Calculated properties

gaseous [HfBr4]2; PBE0-D3(BJ); shortest Hf-Br bond length (center to ligand): 2.443 angstrom; d<sub>max</sub>(Hf-Br), center to ligand: 2.794 angstrom; partial charge on the central Hf from IAO population analysis: 1.01 e; Bader charge of the central Hf atom: 2.29 e; M···M distance (M = central atom): 4.125 angstrom